DFT results

HSE06 run on Hf2CSb (P63/mmc) (remark: without LO-TO splitting) finished: highest optical phonon frequency at Γ = 579 cm⁻¹
PBEsol run on lithium niobate-type zinc metagermanate, P = 4.5 GPa finished: atomic volume = 9 Å3/atom
r²SCAN run on rhombohedral GaBiCl6 (R-3) finished: formation energy = -1.1 eV/atom
LAK run on rhombohedral Cr2VScO6 (R3) (remark: not the ground state) finished: net magnetic moment μ = 0.8 Bohr magnetons per atom
r²SCAN run on C3NH5Br, sheet finished: theoretical bandgap = 4.4 eV
LDA run on triclinic In4K4As3P (P1) (remark: doubtful: the gap is so narrow that the bands may be inverted) finished: effective mass of electrons = 0.15 m_e
PET-OMat-S (machine-learned potential) run on tetragonal GaNiPt2 (P4/mmm) finished: polycrystalline shear modulus in the Voigt-Reuss-Hill approximation = 71.15 GPa, Hill-averaged Young's modulus = 190.4 GPa, c11 = 278.1 GPa, c12 = 161.9 GPa, c13 = 160.3 GPa, c33 = 244.9 GPa
PBEsol run on orthorhombic Ti2CaSrO6 (Pmn21) finished: formation energy = -3.3 eV/atom
r²SCAN run on triclinic Ag2B2S3Se (P1), P1-type order, 42% pairs of dissimilar atoms finished: hole effective mass (harmonic mean over directions) = 0.882 m_e, E_rel (reference: C2 ordering, 46% unlike pairs) = 2.738 meV atom⁻¹
r²SCAN run on monoclinic Ga3Cr7 (C2/m) (remark: doubtful) finished: v_L (polycrystal) = 5.299 km/s, shear sound speed (polycrystalline) = 3.322 km/s, θ_D^el = 451.0 K
rVV10 run on monoclinic HfSn3SSe7 (Cm) finished: theoretical bandgap = 0.0 eV
HSE12s run on orthorhombic WV2Ti (Immm), -2% biaxial strain parallel to (100) finished: average DOS within approximately ±0.2 eV of the Fermi level = 1.073 states/eV per atom, ⟨v_F⟩ = 3.450 10⁵ m/s, ΔE vs. the undeformed cell = 8.155 meV atom⁻¹, mean in-plane stress σ_∥ (positive = tensile) = -3.914 GPa